Simulation summary

In5AlN4As2 [P3m1, #156] by PET-MAD-S 1.6 (machine-learned potential) → shear modulus (Hill average) 39.51 GPa, Young's modulus (Hill average) 104.8 GPa, elastic constant C11 153.8 GPa, elastic constant C12 72.21 GPa, elastic constant C13 67.45 GPa, elastic constant C33 181.7 GPa